| compound | space group | method | result |
|---|---|---|---|
| chalcopyrite CuAlSe2 | I-42d | an optimally tuned hybrid (PBE-based, with a spin-orbit correction) | theoretical difference between the minimum direct gap and the fundamental gap with the optimally tuned hybrid functional 0.00 eV |
| tetragonal Ag2GaBS4 | I-4, tetragonal | an optimally tuned hybrid (PBE-based, with a spin-orbit correction) | theoretical difference between the minimum direct gap and the fundamental gap with the optimally tuned hybrid functional 0.13 eV |
| tetragonal Li2MgSiSe4 | I-4, tetragonal | an optimally tuned hybrid (PBE-based, with a spin-orbit correction) | theoretical difference between the minimum direct gap and the fundamental gap with the optimally tuned hybrid functional 0.00 eV |
| SrSiTeO6 | P312 | an optimally tuned hybrid (PBE-based, with a spin-orbit correction) | theoretical difference between the minimum direct gap and the fundamental gap with the optimally tuned hybrid functional 0.17 eV |
| HfAs2O6F2 | P-3 | an optimally tuned hybrid (PBE-based, with a spin-orbit correction) | theoretical difference between the minimum direct gap and the fundamental gap with the optimally tuned hybrid functional 0.04 eV |
| SrCa2Bi2 | P-3m1 | an optimally tuned hybrid (PBE-based, with a spin-orbit correction) | theoretical difference between the minimum direct gap and the fundamental gap with the optimally tuned hybrid functional 0.00 eV |
| rhombohedral SrTiO3 | R-3c, rhombohedral | an optimally tuned hybrid (PBE-based, with a spin-orbit correction) | theoretical difference between the minimum direct gap and the fundamental gap with the optimally tuned hybrid functional 0.00 eV |
| LiMgAs | F-43m | an optimally tuned hybrid (PBE-based, with a spin-orbit correction) | theoretical difference between the minimum direct gap and the fundamental gap with the optimally tuned hybrid functional 0.63 eV |
| monoclinic Hg2AuTe2F | P21, monoclinic | an optimally tuned hybrid (PBE-based, with a spin-orbit correction) | theoretical difference between the minimum direct gap and the fundamental gap with the optimally tuned hybrid functional 0.00 eV |
| trigonal Na2ZrF6 | P-31m, trigonal | an optimally tuned hybrid (PBE-based, with a spin-orbit correction) | theoretical difference between the minimum direct gap and the fundamental gap with the optimally tuned hybrid functional 0.03 eV |
| orthorhombic Hf2SnO6 | Pnnm, orthorhombic | an optimally tuned hybrid (PBE-based, with a spin-orbit correction) | theoretical difference between the minimum direct gap and the fundamental gap with the optimally tuned hybrid functional 0.00 eV |
| CaMgSiO4 olivine | - | an optimally tuned hybrid (PBE-based) | theoretical difference between the minimum direct gap and the fundamental gap with the optimally tuned hybrid functional 0.00 eV; tuned fraction of short-range exact exchange 35.5 %; spatial spread of the Wannier orbital on which the hybrid functional is tuned 1.13 Å² |